Within r2SCAN ΔSCF, an O atom (neighbours Ga at 1.84 Å (which has 4 O), Ga at 1.93 Å (5 O), Zn at 2.12 Å (3 O), Zn at 2.23 Å (4 O); 2.57 Å from the defect) at interstitial H (charge -1; as H on metal; nearest metals Zn at 1.7 Å, Zn at 1.7 Å, Zn at 2.8 Å, Zn at 3.1 Å and Ga at 3.2 Å) in non-crystalline Ga-Zn oxide of metal composition Ga:Zn = 1:1 (remark: not checked against measurements; a learned potential made the glass; usually not the lowest form at this charge; without the cell's charged background, about 0.2 eV higher per unit of positive charge) is found to have a core-level O 1s binding-energy shift (relative to its element's mean in the defect-free film) of -0.45 eV. Within r2SCAN ΔSCF, an O atom (neighbours Zn at 1.89 Å (which has 4 O), Zn at 1.91 Å (4 O), Ga at 2.15 Å (4 O), In at 2.44 Å (4 O); 3.12 Å from the defect) at an O vacancy holding one H (charge -1; as H on metal; the missing O was bonded to 1 In, 1 Ga and 2 Zn; nearest metals Zn at 1.9 Å, Zn at 2.0 Å, Ga at 2.0 Å, In at 2.2 Å and Zn at 2.8 Å) in amorphous In-Ga-Zn oxide (In:Ga:Zn = 1:3:6) (remark: not checked against measurements; a learned potential made the glass; it may ionize in a larger cell; metals trap two of the electrons, and in HSE06 such forms are almost never as stable as charge +1; without the cell's charged background, about 0.2 eV higher per unit of positive charge) is found to have a core-level O 1s binding-energy shift (relative to its element's mean in the defect-free film) of -1.27 eV. An O atom (bonded to 2 Hf at 1.92 to 1.93 Å with an angle of 135°; 1.2 Å from the defect's centre; 2.5 Å into the amorphous HfSiO4 from the interface) at an O vacancy (charge 0; 2.8 Å into the amorphous HfSiO4 from the interface) in a stack of HfSiO4 on Si(001) was studied in r2SCAN ΔSCF on HSE06 geometries (remark: atoms' shifts narrowly missed their lab check; one small model of the interface; includes a wider rearrangement of the stack; atoms move off their sites), where its core-level O 1s binding-energy shift (relative to the mean line inside the amorphous HfSiO4 without the defect) equals -1.23 eV. Within LAK ΔSCF on r2SCAN geometries, an O atom (neighbours Ga at 1.89 Å (which has 4 O), Zn at 1.93 Å (4 O), Zn at 1.96 Å (4 O); 2.8 Å from the defect) at an O vacancy holding one H (charge -1; as H on metal; the missing O was bonded to 1 Ga and 2 Zn; nearest metals Zn at 1.2 Å, Zn at 1.8 Å, Ga at 1.9 Å, Zn at 3.3 Å and Ga at 3.8 Å) in amorphous InGaZnO4 of low density (5.53 g/cm³) (remark: not checked against measurements; a learned potential made the glass; it may ionize in a larger cell; metals trap two of the electrons, and in HSE06 such forms are almost never as stable as charge +1; without the cell's charged background, about 0.2 eV higher per unit of positive charge) is found to have a core-level O 1s binding-energy shift (relative to its element's mean in the defect-free film) of -0.32 eV. Within HSE06 ΔSCF, an O atom (bonded to 1 Ga at 1.93 Å, 1 Zn at 2.07 Å and 2 In at 2.14 to 2.31 Å; 3.2 Å from the defect's centre; 3.2 Å into the amorphous InGaZnO4 from the interface) at an O vacancy with added Cl (charge +1; 6.4 Å into the amorphous InGaZnO4 from the interface) in a stack of a-SiO2/a-InGaZnO4 stack (model 2) (remark: atoms' shifts narrowly missed their lab check; one small model of the interface; includes a wider rearrangement of the stack) is found to have a core-level O 1s binding-energy shift (relative to the mean line inside the amorphous InGaZnO4 without the defect) of 1.06 eV. A surface O atom (bonded to 4 La; 0.7 Å below the adsorbate-free surface's top heavy atom) beside intact adsorbed hexafluoroacetylacetone (enol) on bare hexagonal La2O3(0001) (coverage 0.83 per nm²) was studied in PBEsol ΔSCF on r2SCAN+rVV10 geometries (remark: its lab check passed, but had no case like this; the substrate's O line converged slowly; a little less sure, as it converged slowly), where its core-level O 1s binding-energy shift (relative to the substrate's own line) equals -0.10 eV. Within r2SCAN ΔSCF on r2SCAN+rVV10 geometries, an O atom (in C11H19O2; bonded to C, and to Zr of the surface; accepting an H bond from O; one of 2 alike) of reacted 2,2,6,6-tetramethyl-3,5-heptanedione (enol) (split into C11H19O2 (on Zr) and H (on O)) on (-111)-oriented monoclinic ZrO2 after surface hydroxylation (4.5 × 10¹⁴ OH/cm² in bridging sites) (adsorbed at an areal density of 0.56/nm²) (remark: not checked against measurements; other products may be lower) is found to have a core-level O 1s binding-energy shift (relative to O bonded to C in gaseous Hthd) of -0.66 eV, an initial-state part of the O 1s shift (relative to O bonded to C in gaseous Hthd) of 0.53 eV and a final-state (screening) part of the O 1s shift (relative to O bonded to C in gaseous Hthd) of -1.19 eV. An O atom (in C7H9MgO3; bonded to 2 O) of the adsorbed product of the step O-Mg(EtCp)* + O3 → O-Mg(EtCpO3)* (earlier: Mg(EtCp)2 binds at O-H and loses EtCp as EtCpH) on α-cristobalite SiO2(101) surface with 4.9 single silanol groups per nm² (adsorbed at an areal density of 0.61/nm²) was studied in PBEsol ΔSCF on r2SCAN+rVV10 geometries (remark: not checked against measurements; the product may have lower forms; less sure, as electrons probably drifted into a level that the hole pulls down), where its core-level O 1s binding-energy shift (relative to O bonded to 2 O in gaseous O3) equals -8.31 eV. Within PBEsol ΔSCF on HSE06 geometries, an O atom (bonded to 3 Hf at 1.99 to 2.24 Å; 3.6 Å from the defect's centre; 3.1 Å into the amorphous HfO2 from the interface) at interstitial O (charge +2; 5.4 Å into the amorphous HfO2 from the interface) in a stack of amorphous HfO2/amorphous SiO2 heterostructure (remark: atoms' shifts narrowly missed their lab check; one small model of the interface; includes a wider rearrangement of the stack) is found to have a core-level O 1s binding-energy shift (relative to the mean line inside the amorphous HfO2 without the defect) of -0.33 eV, an initial-state part of the O 1s shift (relative to the mean line inside the amorphous HfO2 without the defect) of -0.19 eV and a final-state (screening) part of the O 1s shift (relative to the mean line inside the amorphous HfO2 without the defect) of -0.14 eV. Within PBEsol ΔSCF on HSE06 geometries, an O atom (bonded to 1 Al at 1.95 Å and 3 Hf at 2.15 to 2.25 Å; 4.5 Å from the defect's centre; 1.2 Å into the amorphous HfO2 from the interface) at interstitial H (charge -1; 3.5 Å into the amorphous HfO2 from the interface) in a stack of amorphous HfO2 on amorphous Al2O3 (remark: atoms' shifts narrowly missed their lab check; one small model of the interface; includes a wider rearrangement of the stack) is found to have a core-level O 1s binding-energy shift (relative to the mean line inside the amorphous HfO2 without the defect) of 0.34 eV, an initial-state part of the O 1s shift (relative to the mean line inside the amorphous HfO2 without the defect) of 0.07 eV and a final-state (screening) part of the O 1s shift (relative to the mean line inside the amorphous HfO2 without the defect) of 0.27 eV. An O atom (bonded to H and P; donating an H bond to O; O-P 1.53 Å) of intact adsorbed BuPO3H2 on hydroxylated (001) face of anatase-phase TiO2 bearing 4.7 terminal OH groups per square nanometer (adsorbed at an areal density of 0.78/nm²) was studied in HSE06 ΔSCF on r2SCAN+rVV10 geometries (remark: not checked against measurements; the real surface's full reconstruction is left out), where its core-level O 1s binding-energy shift (relative to O bonded to H and P in gaseous BuPO3H2) equals -1.53 eV. An O atom (bonded to 1 H at 0.97 Å, 1 Si at 1.70 Å and 1 Ga at 1.94 Å; bonded to the added H; 1.1 Å into the amorphous SiO2 from the interface at the Ga face (0001) of GaN) at an O vacancy with added H (charge +3; 1.6 Å into the amorphous SiO2 from the interface at the Ga face (0001) of GaN) in a stack of polar-oriented GaN with SiO2 overlayers was studied in PBEsol ΔSCF on HSE06 geometries (remark: atoms' shifts narrowly missed their lab check; one small model of the interface; atoms move off their sites; the passivant doesn't stay bonded at the defect), where its core-level O 1s binding-energy shift (relative to the mean line inside the amorphous SiO2 without the defect) equals 2.83 eV, its initial-state part of the O 1s shift (relative to the mean line inside the amorphous SiO2 without the defect) equals 3.29 eV and its final-state (screening) part of the O 1s shift (relative to the mean line inside the amorphous SiO2 without the defect) equals -0.46 eV.